MACE-MPA-0 (machine-learned potential) run on Fe6BGe2 (P-62m), substitutional Sb on the Ge site, site fraction 1/6 finished: substitution energy = 1.13 eV